Computed values

MgZn<sub>3</sub>Se<sub>4</sub> in P-43m, no. 215, Be atom occupying a Mg lattice site (BeMg), ordered alloy, chemical potentials referenced to the elemental phases | rev-vdW-DF2 with HSE06 band edges (remark: not checked against measurements) | defect formation energy with E<sub>F</sub> halfway between the VBM and CBM: 0.87 eV | ground-state defect charge for E<sub>F</sub> − E<sub>V</sub> = E<sub>g</sub>/2: 0.00 e